Relaxed structures from a DFT study of C on Ga's site at the As core of the Lomer edge dislocation in GaAs (F-43m)

They can include metastable forms and reference structures, such as a clean host or a free molecule. Learned potentials proposed many of the starting structures, and made any amorphous part.

The defect in the dipole's cell (As280CGa279, charge -1), relaxed in r2SCAN:
560
Lattice="19.9079 -20.1493 -2.0116 19.9108 20.1493 1.9971 0 0 16.0337" pbc="T T T"
Ga 19.999 -17.981 -0.009
As 22.087 -16.548 -0.006
As 18.176 -16.432 0.012
Ga 24.441 -12.275 -0.008
Ga 16.545 -12.158 -0.011
Ga 20.457 -12.232 -0.003
Ga 12.634 -11.999 -0.01
As 26.515 -10.876 -0.009
As 18.529 -10.761 -0.007
As 22.465 -10.799 -0.006
As 10.618 -10.692 -0.007
As 14.638 -10.691 -0.007
Ga 8.63 -6.685 -0.004
Ga 12.592 -6.683 -0.006
Ga 16.489 -6.573 -0.006
Ga 20.356 -6.481 -0.008
Ga 24.365 -6.468 -0.009
Ga 28.449 -6.384 -0.011
Ga 32.543 -6.357 -0.012
As 10.61 -5.368 -0.004
As 6.726 -5.232 -0.004
As 14.496 -5.23 -0.005
As 18.342 -5.042 -0.007
As 22.301 -5.031 -0.008
As 26.334 -4.979 -0.01
As 34.679 -4.977 -0.013
As 30.469 -4.859 -0.011
Ga 9.4 -1.245 -0.004
Ga 11.831 -1.244 -0.004
C 32.533 -0.927 -0.013
Ga 5.57 -0.823 -0.002
Ga 15.665 -0.822 -0.007
Ga 1.575 -0.728 0
Ga 19.67 -0.743 -0.008
Ga 23.69 -0.705 -0.009
Ga 27.758 -0.6 -0.01
Ga 37.331 -0.558 -0.014
As 32.657 -1.915 1.677
Ga 34.778 -3.407 1.891
As 36.984 -2.065 1.946
Ga 36.089 2.277 1.909
Ga 28.82 2.603 1.922
As 30.626 4.128 1.93
As 19.559 -19.393 1.986
Ga 18.333 -15.06 2.019
Ga 22.277 -15.131 2.001
As 24.362 -13.727 1.998
As 20.36 -13.645 2.009
As 16.476 -13.533 1.994
Ga 18.524 -9.368 1.997
Ga 22.455 -9.36 1.999
Ga 26.497 -9.39 1.997
Ga 30.52 -9.389 1.994
Ga 10.614 -9.349 1.996
Ga 14.621 -9.346 1.997
As 8.606 -8.03 2
As 12.619 -8.027 1.998
As 16.57 -7.941 1.999
As 20.462 -7.904 1.997
As 24.459 -7.925 1.997
As 28.499 -7.874 1.997
Ga 10.61 -4.036 2.001
Ga 6.841 -3.871 2.002
Ga 14.379 -3.87 2
Ga 18.145 -3.629 1.997
Ga 22.107 -3.6 1.996
Ga 26.186 -3.523 1.993
Ga 30.462 -3.331 1.971
As 8.786 -2.518 2
As 12.434 -2.519 2.002
As 5.121 -2.217 2.001
As 16.098 -2.215 1.998
As 20.029 -2.149 1.997
As 24.028 -2.122 1.995
As 28.161 -2.025 1.981
Ga 8.198 1.913 2.002
Ga 13.047 1.914 1.999
Ga 4.085 2.107 2.005
Ga 17.173 2.102 1.997
Ga 21.187 2.148 1.997
Ga 25.131 2.202 1.993
Ga 32.361 2.475 1.966
As 10.624 3.115 2.001
As 6.265 3.477 2.003
As 14.989 3.473 1.999
As 19.092 3.588 1.997
As 23.068 3.635 1.996
As 26.807 3.895 1.985
As 34.313 3.88 1.986
Ga 8.606 7.729 2.002
Ga 12.633 7.731 2
Ga 16.706 7.876 1.998
Ga 20.698 7.904 1.996
Ga 24.6 7.994 1.993
Ga 28.527 8.131 1.984
As 10.618 9.255 2.001
As 14.628 9.279 1.999
As 18.684 9.347 1.998
As 22.614 9.389 1.994
As 26.519 9.442 1.991
Ga 24.644 13.575 1.994
Ga 16.76 13.693 1.998
Ga 20.767 13.679 1.997
As 18.818 15.131 1.997
As 22.788 15.106 1.996
Ga 33.238 -0.601 3.845
As 34.649 -4.89 3.935
As 35.451 0.868 3.922
Ga 30.569 5.476 3.931
Ga 19.95 -18.002 3.996
As 22.048 -16.561 3.999
As 18.075 -16.509 3.997
Ga 24.438 -12.276 4.003
Ga 16.539 -12.154 3.996
Ga 20.452 -12.236 4.011
Ga 12.626 -12.008 3.993
As 26.513 -10.877 4.002
As 18.526 -10.761 4.002
As 22.461 -10.801 4.005
As 10.616 -10.695 3.999
As 14.628 -10.696 3.999
Ga 8.629 -6.689 4.005
Ga 12.591 -6.687 4.004
Ga 16.488 -6.574 4.004
Ga 20.356 -6.481 4.001
Ga 24.37 -6.465 4
Ga 28.459 -6.369 3.997
Ga 32.566 -6.343 3.985
As 10.609 -5.371 4.005
As 6.725 -5.235 4.005
As 14.494 -5.232 4.004
As 18.342 -5.043 4.002
As 22.304 -5.031 4.001
As 26.341 -4.974 3.998
As 30.502 -4.841 3.98
Ga 9.395 -1.243 4.005
Ga 11.829 -1.241 4.005
Ga 5.554 -0.824 4.006
Ga 15.669 -0.822 4.002
Ga 1.539 -0.736 4.002
Ga 19.68 -0.742 4.001
Ga 23.714 -0.7 3.998
Ga 37.306 -0.683 3.975
Ga 27.804 -0.633 3.995
As 7.753 0.53 4.005
As 13.474 0.531 4.003
As 3.685 0.699 4.005
As 17.544 0.697 4.002
As 21.573 0.745 4.001
As 25.61 0.811 3.999
As 29.272 1.328 3.985
As 31.755 1.318 4.033
Ga 10.622 4.643 4.006
Ga 6.415 4.918 4.008
Ga 14.829 4.917 4.003
Ga 18.88 5.013 4.001
Ga 22.849 5.051 3.999
Ga 26.693 5.275 3.983
Ga 34.373 5.275 3.973
As 8.59 6.224 4.007
As 12.653 6.225 4.005
As 16.792 6.421 4.003
As 20.811 6.479 4.001
As 24.678 6.612 3.994
As 28.561 6.769 3.97
As 32.536 6.806 3.984
Ga 14.632 10.774 4.001
Ga 18.68 10.794 4.003
Ga 22.61 10.785 3.999
Ga 26.521 10.793 3.994
As 16.67 12.236 4.003
As 24.57 12.201 3.997
As 12.62 12.291 4.003
As 20.67 12.252 4
Ga 22.977 16.521 4.001
Ga 18.988 16.582 3.99
As 21.095 18.007 3.995
As 32.828 -2.007 5.927
As 19.553 -19.4 6.005
Ga 18.292 -15.103 6.005
Ga 22.26 -15.139 6.004
As 20.331 -13.671 6.004
As 24.35 -13.733 6.004
As 16.477 -13.525 6.006
Ga 10.611 -9.357 6.008
Ga 14.616 -9.353 6.007
Ga 18.52 -9.368 6.006
Ga 22.457 -9.355 6.004
Ga 26.502 -9.384 6.004
Ga 30.527 -9.381 5.999
As 8.607 -8.035 6.009
As 12.615 -8.032 6.007
As 16.565 -7.945 6.007
As 20.461 -7.904 6.005
As 24.463 -7.921 6.004
As 28.508 -7.863 6.003
Ga 10.611 -4.036 6.008
Ga 6.841 -3.871 6.009
Ga 14.38 -3.869 6.008
Ga 18.151 -3.628 6.005
Ga 22.121 -3.597 6.003
Ga 26.214 -3.518 6.001
Ga 34.819 -3.501 5.984
Ga 30.531 -3.357 5.985
As 8.787 -2.518 6.008
As 12.434 -2.517 6.009
As 5.12 -2.218 6.01
As 16.102 -2.216 6.006
As 20.038 -2.149 6.005
As 24.047 -2.119 6.003
As 36.986 -2.102 5.988
As 28.216 -2.028 6.001
Ga 8.184 1.911 6.01
Ga 13.045 1.914 6.007
Ga 4.056 2.101 6.011
Ga 17.172 2.102 6.006
Ga 21.183 2.147 6.005
Ga 25.122 2.198 6.003
Ga 35.92 2.192 5.973
Ga 28.793 2.662 5.993
Ga 32.266 2.672 6.015
As 10.618 3.114 6.009
As 6.246 3.472 6.01
As 14.987 3.473 6.008
As 19.089 3.588 6.007
As 23.061 3.636 6.006
As 26.77 3.917 6
As 34.286 3.926 5.997
As 30.527 4.26 5.994
Ga 8.605 7.73 6.011
Ga 12.634 7.733 6.009
Ga 16.705 7.878 6.006
Ga 20.698 7.905 6.006
Ga 24.601 7.992 5.998
Ga 28.532 8.12 5.977
As 10.618 9.257 6.01
As 14.628 9.283 6.007
As 18.684 9.348 6.008
As 22.615 9.389 6.002
As 26.524 9.434 5.991
Ga 24.645 13.569 6.005
Ga 16.731 13.74 5.978
Ga 20.762 13.683 6.001
As 18.815 15.144 5.995
As 22.788 15.103 6.004
Ga 19.95 -18.003 8.014
As 22.048 -16.562 8.008
As 18.075 -16.509 8.012
Ga 24.438 -12.276 8.004
Ga 16.539 -12.155 8.016
Ga 20.451 -12.237 7.998
Ga 12.625 -12.008 8.021
As 26.515 -10.875 8.005
As 18.526 -10.762 8.01
As 22.461 -10.802 8.002
As 10.615 -10.695 8.017
As 14.628 -10.696 8.014
Ga 8.631 -6.689 8.013
Ga 12.592 -6.687 8.011
Ga 16.489 -6.573 8.01
Ga 20.36 -6.479 8.008
Ga 24.376 -6.462 8.007
Ga 28.471 -6.363 8.006
Ga 32.58 -6.357 8.005
As 10.611 -5.371 8.012
As 6.727 -5.235 8.012
As 14.496 -5.232 8.011
As 18.345 -5.042 8.009
As 22.309 -5.029 8.008
As 26.351 -4.97 8.006
As 34.685 -4.947 8.004
As 30.528 -4.834 8.006
Ga 9.394 -1.243 8.012
Ga 11.828 -1.24 8.012
Ga 5.551 -0.825 8.014
Ga 15.67 -0.822 8.01
Ga 1.537 -0.741 8.015
Ga 19.682 -0.743 8.009
Ga 23.719 -0.701 8.008
Ga 37.317 -0.696 8.003
Ga 27.814 -0.63 8.006
Ga 33.237 -0.629 8.004
As 7.75 0.528 8.014
As 13.475 0.531 8.011
As 3.679 0.696 8.016
As 17.545 0.696 8.009
As 21.575 0.745 8.009
As 25.614 0.811 8.008
As 35.427 0.824 8.002
As 29.28 1.332 8.006
As 31.765 1.327 8.005
Ga 10.619 4.643 8.013
Ga 6.407 4.916 8.015
Ga 14.827 4.919 8.012
Ga 18.876 5.015 8.01
Ga 22.843 5.053 8.01
Ga 26.679 5.288 8.007
Ga 34.377 5.292 8.004
Ga 30.528 5.557 8.005
As 8.585 6.223 8.014
As 12.651 6.227 8.013
As 16.789 6.424 8.012
As 20.806 6.483 8.012
As 24.665 6.62 8.008
As 28.519 6.816 8.006
As 32.536 6.82 8.004
Ga 14.638 10.783 8.008
Ga 18.672 10.811 8.002
Ga 22.609 10.785 8.006
Ga 26.53 10.776 8.007
As 24.578 12.19 8.007
As 12.629 12.302 8.005
As 16.661 12.265 7.994
As 20.67 12.256 8.007
Ga 22.979 16.521 8.007
Ga 19.004 16.569 8.006
As 21.095 18.004 8.005
As 19.559 -19.394 10.023
Ga 18.333 -15.061 9.991
Ga 22.277 -15.132 10.007
As 24.362 -13.728 10.008
As 20.36 -13.646 10
As 16.475 -13.534 10.018
Ga 18.525 -9.368 10.014
Ga 22.456 -9.36 10.007
Ga 26.502 -9.385 10.007
Ga 30.527 -9.381 10.011
Ga 10.614 -9.349 10.02
Ga 14.622 -9.346 10.016
As 8.606 -8.03 10.018
As 12.619 -8.027 10.016
As 16.571 -7.942 10.014
As 20.463 -7.904 10.012
As 24.462 -7.924 10.008
As 28.508 -7.864 10.008
Ga 10.611 -4.036 10.016
Ga 6.841 -3.871 10.016
Ga 14.381 -3.869 10.015
Ga 18.151 -3.629 10.013
Ga 22.121 -3.598 10.012
Ga 26.214 -3.519 10.012
Ga 34.819 -3.501 10.025
Ga 30.531 -3.357 10.026
As 8.787 -2.518 10.016
As 12.434 -2.517 10.016
As 5.12 -2.218 10.019
As 16.102 -2.216 10.014
As 20.038 -2.15 10.013
As 24.047 -2.119 10.013
As 36.986 -2.102 10.017
As 28.216 -2.029 10.012
Ga 8.184 1.911 10.018
Ga 13.045 1.914 10.015
Ga 4.056 2.1 10.021
Ga 17.172 2.101 10.013
Ga 21.183 2.147 10.013
Ga 25.122 2.197 10.014
Ga 35.92 2.192 10.032
Ga 28.793 2.662 10.019
Ga 32.266 2.672 9.994
As 10.618 3.114 10.016
As 6.246 3.472 10.018
As 14.987 3.473 10.015
As 19.089 3.588 10.014
As 23.061 3.635 10.013
As 26.77 3.917 10.013
As 34.286 3.926 10.011
As 30.527 4.26 10.017
Ga 8.607 7.733 10.016
Ga 12.636 7.738 10.016
Ga 16.705 7.884 10.015
Ga 20.69 7.915 10.014
Ga 24.598 7.993 10.017
Ga 28.53 8.12 10.035
As 10.621 9.263 10.016
As 14.629 9.291 10.016
As 18.675 9.365 10.015
As 22.612 9.393 10.014
As 26.522 9.435 10.022
Ga 24.647 13.57 10.009
Ga 16.754 13.707 10.015
Ga 20.768 13.682 10.013
As 18.821 15.137 10.014
As 22.791 15.104 10.011
As 32.828 -2.007 10.081
Ga 19.999 -17.982 12.019
As 22.087 -16.548 12.013
As 18.176 -16.433 11.997
Ga 24.442 -12.275 12.012
Ga 16.545 -12.158 12.023
Ga 20.457 -12.233 12.011
Ga 12.634 -11.999 12.024
As 26.516 -10.876 12.011
As 18.529 -10.761 12.018
As 22.465 -10.799 12.012
As 10.618 -10.692 12.023
As 14.638 -10.691 12.019
Ga 8.63 -6.685 12.022
Ga 12.592 -6.684 12.02
Ga 16.49 -6.573 12.018
Ga 20.358 -6.481 12.016
Ga 24.369 -6.468 12.013
Ga 28.46 -6.37 12.014
Ga 32.565 -6.343 12.025
As 10.61 -5.369 12.021
As 6.724 -5.232 12.021
As 14.497 -5.231 12.019
As 18.344 -5.042 12.017
As 22.305 -5.031 12.015
As 26.341 -4.976 12.014
As 30.502 -4.841 12.031
Ga 9.395 -1.243 12.02
Ga 11.829 -1.241 12.021
Ga 5.554 -0.824 12.024
Ga 15.669 -0.823 12.018
Ga 1.539 -0.737 12.029
Ga 19.68 -0.743 12.018
Ga 23.714 -0.701 12.018
Ga 37.306 -0.683 12.03
Ga 27.805 -0.633 12.018
As 7.753 0.53 12.023
As 13.474 0.53 12.019
As 3.684 0.699 12.027
As 17.544 0.696 12.017
As 21.573 0.744 12.016
As 25.61 0.811 12.018
As 29.272 1.327 12.026
As 31.755 1.318 11.977
Ga 10.623 4.644 12.019
Ga 6.416 4.918 12.02
Ga 14.829 4.919 12.018
Ga 18.879 5.015 12.018
Ga 22.848 5.052 12.017
Ga 26.692 5.275 12.03
Ga 34.372 5.274 12.035
As 8.591 6.225 12.019
As 12.654 6.227 12.019
As 16.791 6.424 12.018
As 20.809 6.483 12.015
As 24.677 6.613 12.02
As 28.56 6.769 12.042
As 32.536 6.805 12.025
Ga 14.637 10.783 12.024
Ga 18.67 10.811 12.027
Ga 22.606 10.789 12.019
Ga 26.52 10.794 12.02
As 24.569 12.202 12.017
As 12.628 12.302 12.028
As 16.66 12.265 12.037
As 20.667 12.259 12.02
Ga 22.98 16.521 12.017
Ga 19.004 16.569 12.022
As 21.096 18.004 12.019
As 34.648 -4.89 12.073
As 35.45 0.868 12.083
Ga 30.568 5.476 12.08
Ga 33.238 -0.602 12.163
As 19.622 -19.373 14.022
Ga 18.344 -15.054 14.021
Ga 22.284 -15.128 14.02
As 24.367 -13.725 14.019
As 20.369 -13.639 14.021
As 16.474 -13.54 14.023
Ga 18.526 -9.368 14.022
Ga 22.455 -9.361 14.019
Ga 26.498 -9.39 14.016
Ga 30.52 -9.389 14.017
Ga 10.615 -9.346 14.025
Ga 14.623 -9.346 14.023
As 8.607 -8.028 14.026
As 12.621 -8.026 14.024
As 16.572 -7.941 14.023
As 20.463 -7.904 14.021
As 24.46 -7.925 14.018
As 28.5 -7.874 14.016
Ga 10.61 -4.035 14.025
Ga 6.84 -3.87 14.025
Ga 14.38 -3.869 14.024
Ga 18.146 -3.629 14.022
Ga 22.108 -3.601 14.02
Ga 26.186 -3.524 14.019
Ga 30.461 -3.331 14.041
As 8.786 -2.517 14.024
As 12.434 -2.518 14.024
As 5.12 -2.216 14.029
As 16.099 -2.215 14.023
As 20.03 -2.15 14.022
As 24.028 -2.123 14.021
As 28.161 -2.026 14.032
Ga 8.198 1.912 14.025
Ga 13.047 1.914 14.023
Ga 4.085 2.106 14.027
Ga 17.173 2.102 14.021
Ga 21.187 2.148 14.02
Ga 25.131 2.202 14.023
Ga 32.361 2.475 14.044
As 10.624 3.115 14.024
As 6.265 3.477 14.025
As 14.989 3.473 14.023
As 19.092 3.588 14.021
As 23.067 3.635 14.02
As 26.806 3.895 14.027
As 34.312 3.879 14.022
Ga 8.607 7.73 14.024
Ga 12.635 7.733 14.024
Ga 16.706 7.877 14.023
Ga 20.698 7.904 14.021
Ga 24.6 7.994 14.022
Ga 28.527 8.131 14.027
As 10.619 9.257 14.024
As 14.628 9.283 14.024
As 18.684 9.348 14.021
As 22.614 9.39 14.021
As 26.519 9.442 14.022
Ga 24.642 13.575 14.02
Ga 20.76 13.684 14.026
As 18.814 15.145 14.033
As 22.785 15.107 14.022
Ga 34.778 -3.407 14.117
As 36.984 -2.065 14.06
Ga 36.089 2.276 14.096
Ga 28.82 2.603 14.089
As 30.625 4.127 14.08
Ga 16.73 13.74 14.053
As 32.657 -1.915 14.331
As 7.765 0.532 16.031
As 13.473 0.531 16.028
As 3.711 0.704 16.033
As 17.539 0.697 16.026
As 21.56 0.745 16.025
As 25.574 0.804 16.025
As 32.02 0.89 16.022
As 35.502 0.965 16.02
As 29.354 1.214 16.022
Ga 10.624 4.643 16.029
Ga 6.42 4.92 16.031
Ga 14.83 4.917 16.027
Ga 18.881 5.013 16.026
Ga 22.85 5.051 16.025
Ga 26.689 5.275 16.023
Ga 34.369 5.262 16.02
Ga 30.563 5.511 16.022
As 8.593 6.226 16.029
As 12.654 6.225 16.028
As 16.793 6.42 16.027
As 20.812 6.479 16.025
As 24.676 6.614 16.024
As 28.548 6.781 16.023
As 32.546 6.814 16.021
Ga 14.633 10.774 16.03
Ga 18.68 10.794 16.025
Ga 22.61 10.786 16.025
Ga 26.521 10.794 16.024
As 16.67 12.236 16.028
As 24.57 12.202 16.024
As 12.62 12.29 16.03
As 20.669 12.252 16.026
Ga 22.976 16.524 16.026
Ga 18.987 16.582 16.038
As 21.093 18.009 16.032
